Simulation summary

r2SCAN+rVV10 on rev-vdW-DF2 geometries predicts that an ordered monolayer of the carboxylic acid C13H23F3O2 (R-COOH → RCOO* + ½ H2, R = 12,12,12-trifluorododecyl) on bare Au(111) (remark: not checked against measurements; without the herringbone reconstruction; a small difference, which magnifies errors) has a ΔE per added molecule (3.43 → 3.92 molecules/nm², ΔE < 0 favorable) of -0.7 eV and a ΔE per added molecule (3.92 → 4.58 molecules/nm², ΔE < 0 favorable) of -1.3 eV.

r2SCAN+rVV10 on rev-vdW-DF2 geometries predicts that an ordered monolayer of the carboxylic acid C12H24O2 (R-COOH → RCOO* + H*, R = undecyl, H* on a surface anion) on bare rutile TiO2(110) (remark: not checked against measurements; sensitive to the slab's thickness; a small difference, which magnifies errors) has a ΔE per added molecule (2.61 → 3.49 molecules/nm², ΔE < 0 favorable) of -2.2 eV.

rev-vdW-DF2 gives an ordered monolayer of the phosphonic acid C12H11O3P (R-PO(OH)2 → RPO3H* + ½ H2, R = biphenyl-4-yl) on clean Cu(100) (remark: not checked against measurements; a small difference, which magnifies errors) a ΔE per added molecule (3.94 → 4.51 molecules/nm², ΔE < 0 favorable) of -1.2 eV.

BEEF-vdW on rev-vdW-DF2 geometries gives an ordered monolayer of the thiol C11H24S (R-SH → RS* + ½ H2, R = undecyl) on clean Ir(111) (remark: not checked against measurements; a thicker slab probably binds a little more strongly; a small difference, which magnifies errors) a ΔE per added molecule (3.93 → 4.49 molecules/nm², ΔE < 0 favorable) of -1.7 eV and a ΔE per added molecule (4.49 → 5.24 molecules/nm², ΔE < 0 favorable) of -2.3 eV.

BEEF-vdW on rev-vdW-DF2 geometries predicts that an ordered monolayer of the amine C12H27N (R-NH2 → RNH2*, R = dodecyl) on clean β-Ga2O3 (010) surface (remark: not checked against measurements; the uncoated surface has a lower, rebuilt form; a small difference, which magnifies errors; at one density or more, includes a rearrangement of the surface) has a ΔE per added molecule (1.46 → 2.91 molecules/nm², ΔE < 0 favorable) of -2.0 eV and a ΔE per added molecule (2.91 → 4.37 molecules/nm², ΔE < 0 favorable) of -1.7 eV.

BEEF-vdW on rev-vdW-DF2 geometries predicts that an ordered monolayer of the carboxylic acid C19H38O2 (R-COOH → RCOO* + ½ H2, R = octadecyl) on bare tetragonal W2N(001), of the β-Mo2N type (remark: not checked against measurements; the uncoated surface has a lower, rebuilt form; a small difference, which magnifies errors) has a ΔE per added molecule (3.64 → 5.46 molecules/nm², ΔE < 0 favorable) of -2.8 eV.

r2SCAN+rVV10 on rev-vdW-DF2 geometries gives an ordered monolayer of the phosphonic acid C6H6F9O3P (R-PO(OH)2 → RPO3H* + H*, R = 1H,1H,2H,2H-perfluorohexyl, H* on a surface anion) on uncovered (110) surface of SnO2 with the rutile structure (remark: not checked against measurements; sensitive to the slab's thickness; a small difference, which magnifies errors; at one density or more, a proton has passed between the heads, so the equation gives their average form; at one density or more, protons moved, so the layer isn't quite the equation's product) a ΔE per added molecule (2.33 → 3.11 molecules/nm², ΔE < 0 favorable) of -2.2 eV.

r2SCAN+rVV10 on rev-vdW-DF2 geometries predicts that an ordered monolayer of the phosphonic acid C10H6F17O3P (R-PO(OH)2 → RPO3* + H2, R = 1H,1H,2H,2H-perfluorodecyl) on clean Rh(111) (remark: not checked against measurements; a small difference, which magnifies errors) has a ΔE per added molecule (2.30 → 2.68 molecules/nm², ΔE < 0 favorable) of -2.2 eV and a ΔE per added molecule (2.68 → 3.22 molecules/nm², ΔE < 0 favorable) of -2.2 eV.

r2SCAN+rVV10 on rev-vdW-DF2 geometries gives an ordered monolayer of the thiol C4H10S (R-SH → RS* + ½ H2, R = butyl) on clean Ru(10-10) (remark: not checked against measurements; a small difference, which magnifies errors) a ΔE per added molecule (3.49 → 4.36 molecules/nm², ΔE < 0 favorable) of -2.8 eV.

r2SCAN+rVV10 on rev-vdW-DF2 geometries predicts that an ordered monolayer of the thiol C11H25NS (R-SH → RS* + H*, R = 11-aminoundecyl, H* on a surface anion) on (001) face of bare monoclinic WO3 (remark: not checked against measurements; a small difference, which magnifies errors; at one density or more, protons moved, so the layer isn't quite the equation's product) has a ΔE per added molecule (1.84 → 3.69 molecules/nm², ΔE < 0 favorable) of -1.9 eV.

BEEF-vdW on rev-vdW-DF2 geometries gives an ordered monolayer of the phosphonic acid C18H39O3P (R-PO(OH)2 → RPO3H* + ½ H2, R = octadecyl) on clean Ni(111) (remark: not checked against measurements; a small difference, which magnifies errors) a ΔE per added molecule (3.21 → 3.85 molecules/nm², ΔE < 0 favorable) of -1.8 eV and a ΔE per added molecule (3.85 → 4.81 molecules/nm², ΔE < 0 favorable) of -2.1 eV.

r2SCAN+rVV10 on rev-vdW-DF2 geometries gives an ordered monolayer of the phosphonic acid C4H11O3P (R-PO(OH)2 → RPO3* + H2, R = butyl) on clean Ta(110) (remark: not checked against measurements; a small difference, which magnifies errors) a ΔE per added molecule (3.72 → 4.35 molecules/nm², ΔE < 0 favorable) of -2.3 eV and a ΔE per added molecule (4.35 → 5.21 molecules/nm², ΔE < 0 favorable) of -3.2 eV.

optB88-vdW on rev-vdW-DF2 geometries gives an ordered monolayer of the amine C8H19N (R-NH2 → RNH2*, R = octyl) on bare θ-TaN(0001), Ta termination (remark: not checked against measurements; the uncoated surface has a lower, rebuilt form; a small difference, which magnifies errors) a ΔE per added molecule (3.84 → 4.48 molecules/nm², ΔE < 0 favorable) of -1.7 eV and a ΔE per added molecule (4.48 → 5.38 molecules/nm², ΔE < 0 favorable) of -1.3 eV.

optB88-vdW on rev-vdW-DF2 geometries gives an ordered monolayer of the phosphonic acid C12H11O3P (R-PO(OH)2 → RPO3H* + ½ H2, R = biphenyl-4-yl) on clean Co(0001) (remark: not checked against measurements; a small difference, which magnifies errors) a ΔE per added molecule (3.17 → 3.81 molecules/nm², ΔE < 0 favorable) of -2.0 eV and a ΔE per added molecule (3.81 → 4.76 molecules/nm², ΔE < 0 favorable) of -2.5 eV.

BEEF-vdW on rev-vdW-DF2 geometries gives an ordered monolayer of the phosphonic acid C4H11O3P (R-PO(OH)2 → RPO3H* + ½ H2, R = butyl) on bare Ti(0001) (remark: not checked against measurements; r2SCAN+rVV10's magnetism here may be an artefact; a small difference, which magnifies errors; at one density or more, without spin, though the layer may be magnetic; at one density or more, a packing that reacted further is lower, so the layer may not last) a ΔE per added molecule (3.37 → 3.85 molecules/nm², ΔE < 0 favorable) of -2.9 eV.

r2SCAN+rVV10 on rev-vdW-DF2 geometries gives an ordered monolayer of the carboxylic acid C12H25NO2 (R-COOH → RCOO* + ½ H2, R = 11-aminoundecyl) on bare Mo(110) (remark: not checked against measurements; a small difference, which magnifies errors; at one density or more, a carboxylate has bent over, and binds through its carbon too) a ΔE per added molecule (3.58 → 4.09 molecules/nm², ΔE < 0 favorable) of -2.7 eV and a ΔE per added molecule (4.09 → 4.77 molecules/nm², ΔE < 0 favorable) of -3.7 eV.